DFT results

1. MoRh₂ (Cmcm): PBEsol bulk modulus 301 GPa
2. Ag₂As₂LaSr (P3̄m1): r²SCAN+SOC formation energy -0.92 eV/atom
3. Cl₂FOP (P2₁/c), at p = 4 GPa: r²SCAN+D3(BJ) lowest optical phonon at the zone centre (negative if imaginary) 53.75 cm⁻¹
4. PbMnF6 (R-3m): r2SCAN magnetic moment 0.38 μB/atom
5. As₃HgMgPSn₂ (P1), +2.25% equibiaxial strain in (001), other strain components zero: PBEsol energy relative to the unstrained cell 9.709 meV/atom, mean in-plane stress, positive in tension 2.441 GPa
6. Zr2GeC (R-3m): r2SCAN volume 16.5 Å³/atom
7. CoGa₂LaZn (I4̄m2): r2SCAN density 7.086 g/cm³, mean distance to the nearest neighbour 2.655 Å, lattice constant a 4.281 Å, lattice constant c 10.30 Å, mean distance from the Co site to its 4 nearest neighbours 2.497 Å
8. Ni₃C (nickel carbide) (R3̄c), biaxial ε∥ = +2%, (101̄0) plane: PET-OMAD-S (machine-learned potential) (remark: without LO-TO splitting) highest zone-center phonon 707 cm-1
9. GeNiSn (F4̄3m): PBEsol lowest optical phonon at the zone centre (negative if imaginary) 156.2 cm⁻¹, electron-phonon coupling constant λ 0.364, electrons' mean free path at 300 K 9.859 nm
10. Ga₂MnNi₃ (P3̄m1): SevenNet-0 (machine-learned potential) formation energy -0.33 eV/atom
11. F₃Na₃O₃W (R3): PBEsol volume 13.4 Å³/atom
12. Pb2Si5C (Cmm2), on the lattice of Sn2Si5C: HSE06 calculated band gap 0.00 eV
13. Na₂Se₄SiZn (I4̄2m): N12 (remark: without LO-TO splitting) highest zone-center phonon 417 cm-1
14. Ag₂S₂SiTe₂Zn (C2): HSE06 calculated smallest direct gap 1.640 eV
15. Ge₄PbSn (P3m1): PET-OMAD-S (machine-learned potential) elastic constant C44 19.62 GPa, Poisson's ratio (Hill average) 0.300, longitudinal speed of sound in a polycrystal 3.550 km/s, transverse speed of sound in a polycrystal 1.897 km/s, elastic Debye temperature 208.7 K
16. Ti2PdN (P63/mmc): vdW-DF-cx calculated band gap 0.00 eV